Computed values

CH3CH2OH* → CH3CHOH* + H* on Mo(110) precovered with 8.9 Cl/nm², simulation cell of 1.12 nm² in the surface plane; r2SCAN+rVV10//rev-vdW-DF2 (remark: the same calculation in rev-vdW-DF2 missed its lab check on clean surfaces' barriers; the layer rearranges into a higher form than its reference, and a lower one may exist; an adsorbed state may be short-lived; only an estimate, as no saddle converged); reverse activation barrier from the separately adsorbed products 0.33 eV
Ru(C6H6)(chd)* → Ru(cyclo[CCHCHCHCHCH])(chd)* + H* step on the (0001) facet of Ru with a preadsorbed CO layer of 7.5 per nm², 1.59 nm² cell, chd: 1,3-cyclohexadiene; RPBE//rev-vdW-DF2 (remark: an adsorbate's ring lies on the surface, and has nearly left its metal); reverse activation barrier from the separately adsorbed products 1.03 eV